DFT results

DFT (PBEsol) predicts that an individual Ru ad-atom on Ru(0001) whose topmost layer has one in four atoms replaced by Bi (remark: the clean slab's structure differs between functionals; the added element's arrangement is assumed) has a distance to the closest Ru atom at the energetically most favorable site of 2.36 angstrom, a had at the global-minimum site (zero at the clean surface's outermost atom) of 0.67 angstrom, a Bader charge at the preferred adsorption site of -0.17 e and an absolute Hirshfeld spin moment of the adatom at its most stable site of 0.00 μB.